First-principles data

According to r²SCAN+rVV10, the reaction F(g) → F(surface) on initially clean Nb(110) after adsorption of 3.3 F atoms per nm² (0.92 nm² cell) (remark: this method missed its lab check) has an avg. reaction energy, zero to current coverage of -6.01 eV.

According to r²SCAN+rVV10, the reaction S(g) → S(surface) on initially clean Ir(100) after adsorption of 6.8 S atoms per nm² (1.18 nm² cell) (remark: this method missed its lab check) has an avg. reaction energy, zero to current coverage of -6.01 eV.

At the rev-vdW-DF2//r²SCAN+rVV10 level, the reaction N(surface) + 3 HCl(g) → 3 Cl(surface) + NH3(g) on initially bare (100) surface of NbN after replacing 5.2 N per nm² with 3 Cl each (0.78 nm² cell) (remark: not checked against measurements; a rebuilt layer, which a real surface needn't reach; the slab may be too thin) shows an avg. reaction energy, zero to current coverage of -2.10 eV and an average ΔE of reaction over the coverage range from 2.6 per nm² to the present coverage of -1.01 eV.

At the r²SCAN+rVV10 level, the reaction H2O(g) → O(surface) + H2(g) on Si0.5Ge0.5(100) with the buckled-dimer p(2×2) reconstruction, originally bare, with an adsorbed O density of 3.3 atoms nm⁻² (1.23 nm² cell) (remark: this method missed its lab check on metals; a rebuilt layer, which a real surface needn't reach; one random arrangement of the alloy) shows an avg. reaction energy, zero to current coverage of -1.51 eV.

At the rev-vdW-DF2//r²SCAN+rVV10 level, the reaction H2S(g) → S(surface) + H2(g) on initially bare Si(100), with buckled dimers (p(2×2)), after adsorbing 6.8 S per nm² (1.18 nm² cell) (remark: r2SCAN+rVV10 missed its lab check on metals; a rebuilt layer, which a real surface needn't reach) shows an avg. reaction energy, zero to current coverage of -1.60 eV.

At the RPBE//r²SCAN+rVV10 level, the reaction HF(g) → HF(surface, split or whole) on GaN(0001), with OH on three in four of the top Ga atoms and H2O on the rest, after adsorbing 5.7 HF per nm² (1.05 nm² cell) (remark: not checked against measurements; a rebuilt layer, which a real surface needn't reach; the polar slab has an unscreened field; the starting surface has a lower form) shows an avg. reaction energy, zero to current coverage of -0.95 eV and an average ΔE of reaction over the coverage range from 3.8 per nm² to the present coverage of -0.53 eV.

At the RPBE//r²SCAN+rVV10 level, the reaction 1/2 O2(g) → O(surface) on Ge(111):H (1 ML H on the top Ge atoms) after adsorption of 21.7 O per nm² (1.25 nm² cell) (remark: r2SCAN+rVV10 missed its lab check on metals; a rebuilt layer, which a real surface needn't reach) shows an avg. reaction energy, zero to current coverage of -2.18 eV and an average ΔE of reaction over the coverage range from 14.4 per nm² to the present coverage of -2.27 eV.

According to r²SCAN+rVV10, the reaction H(surface) + HI(g) → I(surface) + H2(g) on 4H-SiC(000-1) surface with every top-layer C capped by one H, after 9.2 H per nm² are exchanged for I (0.98 nm² cell) (remark: this method missed its lab check on metals; on the hexagonally stacked one of this polytype's two terraces; this coverage is unstable against its neighbours, or a lower structure was missed) has an avg. reaction energy, zero to current coverage of 1.69 eV and an average ΔE of reaction over the coverage range from 6.1 per nm² to the present coverage of 3.54 eV.